Computed values

## β-Si3N4(0001) with 6.0 NH2 and 6.0 NH per nm², then modified (NH2 replaced by Cl: 0.7 per nm²), recoil ejection of SiCl from the surface, kick along the outward normal to the group SiCl as a whole, which has 3 Si-N bonds to the surface and whose Si lies 2.30 Å below the highest atom, 1.50 nm² cell at 0 K
PBEsol on r2SCAN geometries results
remark: not checked against measurements
frozen-fragment dissociation energy for loss of neutral SiCl: 13.01 eV

## hydroxylated monoclinic HfO₂ (1̄11) with terminal and bridging OH densities of 2.3 and 2.3 nm⁻², recoil ejection of O from the surface, kick along the outward normal to the O atom, which has 3 O-Hf bonds to the surface and lies 1.75 Å below the highest atom, 1.31 nm² cell at 0 K
DFT (r2SCAN) results
remark: not checked against measurements
energy to remove a neutral O atom to infinity without relaxation: 9.67 eV

## α-cristobalite SiO2(101) with 4.9 Si-H per nm², recoil ejection of Si from the surface, kick along the outward normal to the Si atom, which has 4 Si-O bonds to the surface and lies 2.36 Å below the highest atom, 1.63 nm² cell at 0 K
DFT (r2SCAN) results
remark: not checked against measurements
energy to remove a neutral Si atom to infinity without relaxation: 21.51 eV

## Si(111) with an on-top H monolayer (one per top Si) in which I replaces H at an areal density of 0.9 nm⁻², recoil ejection of I from the surface, kick along the outward normal to the I atom, which has 1 I-Si bond to the surface and is outermost, 1.15 nm² cell at 0 K
HSE06 on r2SCAN geometries results
remark: the same calculation in r2SCAN missed its lab check on differences between elements' cohesive energies
energy to remove a neutral I atom to infinity without relaxation: 3.08 eV

## a-InGaZnO₄, initially bare, after adding HCl at 6.0 nm⁻², recoil ejection of Cl from the surface, kick along the outward normal to the Cl atom, which has 1 Cl-Zn bond to the surface and lies 0.59 Å below the highest atom, 1.16 nm² cell at 0 K
HSE06 on r2SCAN geometries results
remark: not checked against measurements; a learned potential made the glass
energy to remove a neutral Cl atom to infinity without relaxation: 4.75 eV

## initially bare Al(111), then modified (added Cl: 10.9 per nm²), recoil ejection of AlCl from the surface, kick along the outward normal to the group fragment of 1 Al and 1 Cl as a whole with ligands that it shared with its neighbours, which has 7 Al-Al and 1 Cl-Al bonds to the surface and whose Al lies 5.66 Å below the highest atom, 0.83 nm² cell at 0 K
r2SCAN+rVV10 on r2SCAN geometries results
remark: the same calculation in r2SCAN missed its lab check on differences between elements' cohesive energies
frozen-atom removal energy (to take neutral fragment of 1 Al and 1 Cl far away with every atom frozen): 2.85 eV

## Si₀.₅Ge₀.₅(100)-(2 × 1) with singly H-capped dimer atoms and 13.1 × 10¹⁴ cm⁻² of added O, recoil ejection of H from the surface, kick along the outward normal to the H atom, which has 1 H-O bond to the surface and is outermost, 1.22 nm² cell at 0 K
PBEsol on r2SCAN geometries results
remark: not checked against measurements
energy to remove a neutral H atom to infinity without relaxation: 5.23 eV

## rearranged form of amorphous Al2O3 with OH, recoil ejection of Al from the surface, kick along the outward normal to the Al atom, which has 4 Al-O bonds to the surface and lies 3.04 Å below the highest atom, 1.11 nm² cell at 0 K
HSE06 on r2SCAN geometries results
remark: not checked against measurements; a learned potential made the glass
energy to remove a neutral Al atom to infinity without relaxation: 16.73 eV

## pristine Mo(100) after an uptake of 7.6 F atoms nm⁻², recoil ejection of F from the surface, kick along the outward normal to the F atom, which has 2 F-Mo bonds to the surface and lies 0.01 Å below the highest atom, 0.79 nm² cell at 0 K
RPBE on r2SCAN geometries results
remark: the same calculation in r2SCAN missed its lab check on differences between elements' cohesive energies
energy to remove a neutral F atom to infinity without relaxation: 5.17 eV

## clean Ge(100)-p(2×2) buckled-dimer surface after addition of 3.1 HCl per nm², recoil ejection of H from the surface, kick along the outward normal to the H atom, which has 1 H-Ge bond to the surface and lies 0.52 Å below the highest atom, 1.28 nm² cell at 0 K
r2SCAN+rVV10 on r2SCAN geometries results
remark: the same calculation in r2SCAN missed its lab check on differences between elements' cohesive energies
energy to remove a neutral H atom to infinity without relaxation: 3.18 eV